Calculated properties

AcCl3 in P63/m by DFT (r2SCAN) => D_calc 4.71 g/cm³, E_hull (compound itself excluded from the hull) -1463 meV atom⁻¹, cohesive energy (E_coh) 4.74 eV per atom; vs measured: density = 4.81 g/cm³ (printed as specific gravity)
Zr4C3O in R-3m by DFT (r2SCAN) => D_calc 6.70 g/cm³, E_hull (compound itself excluded from the hull) 43 meV atom⁻¹, cohesive energy (E_coh) 7.55 eV per atom, total DOS at the Fermi energy 0.35 per eV per atom
CdAlBO4 in I-4, tetragonal by DFT (r2SCAN) => D_calc 4.49 g/cm³, cohesive energy (E_coh) 5.66 eV per atom
RbKI2Br4 in P2/m by r2SCAN+rVV10 => D_calc 3.89 g/cm³, E_hull (compound itself excluded from the hull) 46 meV atom⁻¹, cohesive energy (E_coh) 2.35 eV per atom
Li2IrGa in F-43m by DFT (r2SCAN) => D_calc 8.74 g/cm³, E_hull (compound itself excluded from the hull) -8 meV atom⁻¹, cohesive energy (E_coh) 3.73 eV per atom, total DOS at the Fermi energy 0.27 per eV per atom
rocksalt germanium selenide by r2SCAN+D4 => D_calc 5.75 g/cm³, total DOS at the Fermi energy 0.003 per eV per atom; vs measured: GeSe (orthorhombic, Pnma): density = 5.52 g/cm³
potassium hexafluoroprotactinate(V) (KPaF6) in Fm-3m, cubic by DFT-PBEsol => D_calc 3.00 g/cm³
rhombohedral Sb in R-3m by optB86b-vdW => D_calc 6.52 g/cm³, E_hull (compound itself excluded from the hull) 0 meV atom⁻¹, total DOS at the Fermi energy 0.06 per eV per atom; vs measured: density = 6.69 g/cm³ (hexagonal, 293 K)
zinc-blende CdSe in F-43m by DFT (r2SCAN) => D_calc 5.52 g/cm³, E_hull (compound itself excluded from the hull) -416 meV atom⁻¹, cohesive energy (E_coh) 2.56 eV per atom; vs measured: density = 5.74 g/cm³ (zincblende, 300 K); CdSe (P63mc): cohesive energy = 2.46 eV per atom (Born-Haber cycle)
LiThGeH in P-6m2, hexagonal by DFT (r2SCAN) => D_calc 8.02 g/cm³, E_hull (compound itself excluded from the hull) -75 meV atom⁻¹, cohesive energy (E_coh) 4.20 eV per atom
cesium niobate (CsNbO3) in C2/m, monoclinic by DFT (r2SCAN) => D_calc 5.11 g/cm³, E_hull (compound itself excluded from the hull) 29 meV atom⁻¹, cohesive energy (E_coh) 5.83 eV per atom
PdIn2Te3 in R-3m, rhombohedral by DFT (r2SCAN) => D_calc 7.31 g/cm³, E_hull (compound itself excluded from the hull) 155 meV atom⁻¹, cohesive energy (E_coh) 2.92 eV per atom, total DOS at the Fermi energy 0.50 per eV per atom
Zr2Te5 in Pmm2, orthorhombic by r2SCAN+D4 => D_calc 5.84 g/cm³, E_hull (compound itself excluded from the hull) 93 meV atom⁻¹, total DOS at the Fermi energy 0.17 per eV per atom
HgIn in P-3m1, trigonal by r2SCAN+rVV10 => D_calc 10.36 g/cm³, cohesive energy (E_coh) 1.69 eV per atom, total DOS at the Fermi energy 0.39 per eV per atom
Pt3CdGa2 in R3m, rhombohedral by DFT (r2SCAN) => D_calc 13.77 g/cm³, E_hull (compound itself excluded from the hull) 192 meV atom⁻¹, cohesive energy (E_coh) 4.38 eV per atom, total DOS at the Fermi energy 0.28 per eV per atom
barium telluride (BaTe) in Pm-3m, cubic by r2SCAN+rVV10 => D_calc 5.89 g/cm³, E_hull (compound itself excluded from the hull) 140 meV atom⁻¹, cohesive energy (E_coh) 4.34 eV per atom; vs measured: BaTe (Fm-3m): density = 5.13 g/cm³ (298 K), cohesive energy = 707 kJ/mol (heats of formation)
NiPtSi2Se2 in Pm by r2SCAN+rVV10 => D_calc 7.68 g/cm³, cohesive energy (E_coh) 4.86 eV per atom, total DOS at the Fermi energy 0.059 per eV per atom
SrPd2P2 in I4/mmm, tetragonal by DFT (r2SCAN) => D_calc 6.78 g/cm³, E_hull (compound itself excluded from the hull) 6 meV atom⁻¹, total DOS at the Fermi energy 0.36 per eV per atom
BaY2PdO5 in P4/mbm, tetragonal by DFT (r2SCAN) => D_calc 6.68 g/cm³, E_hull (compound itself excluded from the hull) -2 meV atom⁻¹, cohesive energy (E_coh) 6.13 eV per atom
CeS2 in Fm-3m by DFT (r2SCAN) => D_calc 4.81 g/cm³, E_hull (compound itself excluded from the hull) 40 meV atom⁻¹, cohesive energy (E_coh) 5.32 eV per atom; vs measured: CeS2 (phase not stated): density = 5.02 g/cm³, cohesive energy = 385.25 kcal/mol, or 5.5687 eV per atom
La3NS3 in Pnma, orthorhombic by DFT (r2SCAN) => D_calc 5.14 g/cm³, E_hull (compound itself excluded from the hull) -24 meV atom⁻¹, cohesive energy (E_coh) 5.98 eV per atom
Er2LuHg6 in P-3m1 by DFT (r2SCAN) => D_calc 13.52 g/cm³, total DOS at the Fermi energy 0.404 per eV per atom
Li2ZnAl2O5 in Cc, monoclinic by DFT-PBEsol => D_calc 3.39 g/cm³
potassium gallium hydride (KGaH4) in Pnma, orthorhombic by DFT (r2SCAN) => D_calc 2.11 g/cm³, E_hull (compound itself excluded from the hull) -51 meV atom⁻¹, cohesive energy (E_coh) 2.43 eV per atom